{"compound": "cubic barium zirconium oxide", "space_group": "Pm-3m", "system": "-3% biaxial strain parallel to (001)", "method": "PET-MAD-S 1.6+D3(BJ) (machine-learned potential)", "E_strain [meV per atom]": 32.89, "mean in-plane stress σ_∥ (positive = tensile) [GPa]": -12.71}
{"compound": "Fe6GaSn", "space_group": "P4/mmm", "system": "P = 15 GPa", "method": "PBEsol", "unit-cell parameter a [angstrom]": 3.620, "lattice constant c [angstrom]": 7.068, "density [g/cc]": 9.386, "average nearest-neighbour interatomic distance [angstrom]": 2.493, "minimum distance from Sn to its nearest neighbors [angstrom]": 2.560, "maximum distance from Sn to its first-shell neighbors [angstrom]": 2.590}